Simulation summary

Task: estimate the r²SCAN result for La6ON5 (C2/m).
Answer: unscreened free-electron (Drude) plasma energy 3.28 eV, smallest principal Drude plasma energy ħω_p 3.23 eV, lowest plasmon energy ħω_pl 1.22 eV, spectral width of the transmission window above the plasmon 0.42 eV, solar absorptance of an opaque sample 69 % and VLT (10 nm film) 71 %

Q: What does r²SCAN give for Y2Al (I4/mmm)?
A: The unscreened free-electron (Drude) plasma energy is 3.18 eV, the smallest principal Drude plasma energy ħω_p is 2.40 eV, the lowest plasmon energy ħω_pl is 12.50 eV, the plasmonic FOM (−Re ε/Im ε) at 633 nm is 0.15, the solar absorptance of an opaque sample is 43 % and the VLT (10 nm film) is 30 %.

Q: What does r²SCAN give for Fe6Zn2B (Fm-3m)?
A: The unscreened free-electron (Drude) plasma energy is 4.30 eV, the lowest plasmon energy ħω_pl is 16.96 eV, the plasmonic FOM (−Re ε/Im ε) at 633 nm is 0.34, the solar absorptance of an opaque sample is 39 %, the VLT (10 nm film) is 26 % and the mean interband ε″ (800–2500 nm) is 39.

Task: estimate the r²SCAN result for TiPdAg (I4mm).
Answer: unscreened free-electron (Drude) plasma energy 3.67 eV, smallest principal Drude plasma energy ħω_p 3.26 eV, lowest plasmon energy ħω_pl 10.72 eV, interband absorption edge 0.31 eV, solar absorptance of an opaque sample 49 % and VLT (10 nm film) 27 %

Q: What does r2SCAN+rVV10 give for RbGa2Bi2 (I4/mmm)?
A: The unscreened free-electron (Drude) plasma energy is 3.76 eV, the smallest principal Drude plasma energy ħω_p is 0.81 eV, the lowest plasmon energy ħω_pl is 1.07 eV, the spectral width of the transmission window above the plasmon is 0.00 eV, the solar absorptance of an opaque sample is 56 % and the VLT (10 nm film) is 33 %.

Q: What does r²SCAN give for Fe2TaGa (Fm-3m)?
A: The unscreened free-electron (Drude) plasma energy is 3.08 eV, the lowest plasmon energy ħω_pl is 20.41 eV, the solar absorptance of an opaque sample is 48 %, the VLT (10 nm film) is 26 % and the mean interband ε″ (800–2500 nm) is 30.

Task: estimate the r²SCAN result for Cu2AuGe (Pnma).
Answer: unscreened free-electron (Drude) plasma energy 5.48 eV, smallest principal Drude plasma energy ħω_p 4.61 eV, lowest plasmon energy ħω_pl 13.93 eV, plasmonic FOM (−Re ε/Im ε) at 633 nm 0.58, solar absorptance of an opaque sample 30 % and VLT (10 nm film) 22 %

Task: estimate the r²SCAN result for BaNiGa (P213).
Answer: unscreened free-electron (Drude) plasma energy 2.84 eV, lowest plasmon energy ħω_pl 10.65 eV, plasmonic FOM (−Re ε/Im ε) at 633 nm 0.02, solar absorptance of an opaque sample 48 %, VLT (10 nm film) 27 % and mean interband ε″ (800–2500 nm) 19

Task: estimate the r²SCAN result for Sc2MgAu4Sn (R-3m).
Answer: unscreened free-electron (Drude) plasma energy 4.26 eV, lowest plasmon energy ħω_pl 11.84 eV, plasmonic FOM (−Re ε/Im ε) at 633 nm 0.44, solar absorptance of an opaque sample 37 %, VLT (10 nm film) 28 % and width of the photon-energy range with hyperbolic dispersion 0.00 eV

Task: estimate the r²SCAN result for ZrNbGeC (P-3m1).
Answer: unscreened free-electron (Drude) plasma energy 4.13 eV, smallest principal Drude plasma energy ħω_p 3.22 eV, lowest plasmon energy ħω_pl 19.62 eV, solar absorptance of an opaque sample 45 %, VLT (10 nm film) 23 % and width of the photon-energy range with hyperbolic dispersion 0.00 eV

Q: What does r2SCAN+rVV10 give for Y4As2TeSe (P2/m)?
A: The unscreened free-electron (Drude) plasma energy is 4.15 eV, the smallest principal Drude plasma energy ħω_p is 3.56 eV, the lowest plasmon energy ħω_pl is 1.65 eV, the spectral width of the transmission window above the plasmon is 0.30 eV, the solar absorptance of an opaque sample is 58 % and the VLT (10 nm film) is 67 %.

Task: estimate the r²SCAN result for Sc2Ni9Cu (P4/mmm).
Answer: unscreened free-electron (Drude) plasma energy 3.70 eV, smallest principal Drude plasma energy ħω_p 2.62 eV, lowest plasmon energy ħω_pl 10.86 eV, plasmonic FOM (−Re ε/Im ε) at 633 nm 0.27, solar absorptance of an opaque sample 38 % and VLT (10 nm film) 20 %

Task: estimate the r²SCAN result for Ba2GaSn6 (Fm-3m).
Answer: unscreened free-electron (Drude) plasma energy 3.27 eV, lowest plasmon energy ħω_pl 11.78 eV, plasmonic FOM (−Re ε/Im ε) at 633 nm 0.08, solar absorptance of an opaque sample 35 %, VLT (10 nm film) 16 % and mean interband ε″ (800–2500 nm) 51

Task: estimate the r2SCAN+rVV10 result for La4S3 (R-3m).
Answer: unscreened free-electron (Drude) plasma energy 2.50 eV, smallest principal Drude plasma energy ħω_p 0.86 eV, lowest plasmon energy ħω_pl 11.63 eV, plasmonic FOM (−Re ε/Im ε) at 633 nm 0.73, solar absorptance of an opaque sample 45 % and VLT (10 nm film) 67 %

Q: What does r2SCAN+rVV10 give for Ca2Pd3Bi4 (I4/mmm)?
A: The unscreened free-electron (Drude) plasma energy is 3.82 eV, the smallest principal Drude plasma energy ħω_p is 1.41 eV, the lowest plasmon energy ħω_pl is 12.85 eV, the plasmonic FOM (−Re ε/Im ε) at 633 nm is 0.63, the solar absorptance of an opaque sample is 39 % and the VLT (10 nm film) is 44 %.

Task: estimate the r2SCAN+rVV10 result for EuOI (P4/nmm).
Answer: unscreened free-electron (Drude) plasma energy 1.08 eV, smallest principal Drude plasma energy ħω_p 0.61 eV, lowest plasmon energy ħω_pl 15.50 eV, solar absorptance of an opaque sample 86 %, VLT (10 nm film) 92 % and width of the photon-energy range with hyperbolic dispersion 0.00 eV

Q: What does r²SCAN give for Ti2MnRh2CuAl2 (P-4m2)?
A: The unscreened free-electron (Drude) plasma energy is 3.21 eV, the smallest principal Drude plasma energy ħω_p is 2.97 eV, the lowest plasmon energy ħω_pl is 17.04 eV, the solar absorptance of an opaque sample is 47 %, the VLT (10 nm film) is 17 % and the width of the photon-energy range with hyperbolic dispersion is 0.00 eV.

Task: estimate the r²SCAN result for ordered YSe0.25S0.75 (P63/mmc).
Answer: unscreened free-electron (Drude) plasma energy 3.09 eV, smallest principal Drude plasma energy ħω_p 1.89 eV, lowest plasmon energy ħω_pl 2.96 eV, spectral width of the transmission window above the plasmon 0.00 eV, plasmonic FOM (−Re ε/Im ε) at 633 nm 1.9 and solar absorptance of an opaque sample 32 %

Q: What does r²SCAN give for Sc2AlB2 (Cmmm)?
A: The unscreened free-electron (Drude) plasma energy is 3.88 eV, the smallest principal Drude plasma energy ħω_p is 3.25 eV, the lowest plasmon energy ħω_pl is 17.71 eV, the solar absorptance of an opaque sample is 50 %, the VLT (10 nm film) is 28 % and the width of the photon-energy range with hyperbolic dispersion is 0.00 eV.

Q: What does r²SCAN give for VW3Mo4 (Pmmm)?
A: The unscreened free-electron (Drude) plasma energy is 7.34 eV, the smallest principal Drude plasma energy ħω_p is 7.27 eV, the lowest plasmon energy ħω_pl is 15.69 eV, the plasmonic FOM (−Re ε/Im ε) at 633 nm is 0.03, the solar absorptance of an opaque sample is 36 % and the VLT (10 nm film) is 17 %.

Task: estimate the r²SCAN result for V6MoAl (Amm2).
Answer: unscreened free-electron (Drude) plasma energy 3.45 eV, smallest principal Drude plasma energy ħω_p 2.73 eV, lowest plasmon energy ħω_pl 20.76 eV, plasmonic FOM (−Re ε/Im ε) at 633 nm 0.11, solar absorptance of an opaque sample 36 % and VLT (10 nm film) 19 %

Q: What does r²SCAN give for Y2Cu2Ga3 (C2/m)?
A: The unscreened free-electron (Drude) plasma energy is 3.75 eV, the smallest principal Drude plasma energy ħω_p is 3.24 eV, the lowest plasmon energy ħω_pl is 14.04 eV, the plasmonic FOM (−Re ε/Im ε) at 633 nm is 0.20, the solar absorptance of an opaque sample is 41 % and the VLT (10 nm film) is 27 %.

Q: What does r²SCAN give for MgFe2RuC (P4/mmm)?
A: The unscreened free-electron (Drude) plasma energy is 2.24 eV, the lowest plasmon energy ħω_pl is 16.32 eV, the solar absorptance of an opaque sample is 47 %, the VLT (10 nm film) is 27 % and the mean interband ε″ (800–2500 nm) is 35.

Task: estimate the r²SCAN result for Hf2Ni2Ag (P4/mbm).
Answer: unscreened free-electron (Drude) plasma energy 3.90 eV, smallest principal Drude plasma energy ħω_p 3.37 eV, lowest plasmon energy ħω_pl 14.20 eV, solar absorptance of an opaque sample 43 %, VLT (10 nm film) 26 % and width of the photon-energy range with hyperbolic dispersion 0.00 eV

Task: estimate the r²SCAN result for Ti3Au2Ga (P4/mmm).
Answer: unscreened free-electron (Drude) plasma energy 4.75 eV, smallest principal Drude plasma energy ħω_p 3.14 eV, lowest plasmon energy ħω_pl 12.91 eV, solar absorptance of an opaque sample 43 %, VLT (10 nm film) 26 % and width of the photon-energy range with hyperbolic dispersion 0.00 eV

Q: What does r²SCAN give for MoRu6Al5 (Cmmm)?
A: The unscreened free-electron (Drude) plasma energy is 4.41 eV, the smallest principal Drude plasma energy ħω_p is 4.13 eV, the lowest plasmon energy ħω_pl is 22.51 eV, the solar absorptance of an opaque sample is 47 %, the VLT (10 nm film) is 20 % and the width of the photon-energy range with hyperbolic dispersion is 0.00 eV.

Task: estimate the r²SCAN result for Zr3Cu6Ga5 (Immm).
Answer: unscreened free-electron (Drude) plasma energy 3.28 eV, smallest principal Drude plasma energy ħω_p 2.49 eV, lowest plasmon energy ħω_pl 15.07 eV, plasmonic FOM (−Re ε/Im ε) at 633 nm 0.01, solar absorptance of an opaque sample 43 % and VLT (10 nm film) 27 %

Task: estimate the r²SCAN result for Sc5HfAg4 (P4/mmm).
Answer: unscreened free-electron (Drude) plasma energy 3.71 eV, smallest principal Drude plasma energy ħω_p 2.21 eV, lowest plasmon energy ħω_pl 11.72 eV, plasmonic FOM (−Re ε/Im ε) at 633 nm 0.32, solar absorptance of an opaque sample 41 % and VLT (10 nm film) 44 %

Task: estimate the r²SCAN result for Zr2Pd9Cu (P4/mmm).
Answer: unscreened free-electron (Drude) plasma energy 3.72 eV, smallest principal Drude plasma energy ħω_p 1.98 eV, lowest plasmon energy ħω_pl 9.01 eV, solar absorptance of an opaque sample 43 %, VLT (10 nm film) 10 % and width of the photon-energy range with hyperbolic dispersion 0.00 eV

Q: What does r2SCAN+rVV10 give for Y5CuTe4 (I4/m)?
A: The unscreened free-electron (Drude) plasma energy is 1.81 eV, the smallest principal Drude plasma energy ħω_p is 1.58 eV, the lowest plasmon energy ħω_pl is 15.61 eV, the solar absorptance of an opaque sample is 59 %, the VLT (10 nm film) is 55 % and the width of the photon-energy range with hyperbolic dispersion is 0.00 eV.

Q: What does r²SCAN give for HoRh3B2 (P6/mmm)?
A: The unscreened free-electron (Drude) plasma energy is 4.93 eV, the smallest principal Drude plasma energy ħω_p is 2.94 eV, the lowest plasmon energy ħω_pl is 12.97 eV, the plasmonic FOM (−Re ε/Im ε) at 633 nm is 0.14, the solar absorptance of an opaque sample is 40 % and the VLT (10 nm film) is 30 %.

Q: What does r²SCAN give for ScZrAg2 (P4mm)?
A: The unscreened free-electron (Drude) plasma energy is 3.52 eV, the smallest principal Drude plasma energy ħω_p is 3.35 eV, the lowest plasmon energy ħω_pl is 11.21 eV, the plasmonic FOM (−Re ε/Im ε) at 633 nm is 0.01, the solar absorptance of an opaque sample is 42 % and the VLT (10 nm film) is 19 %.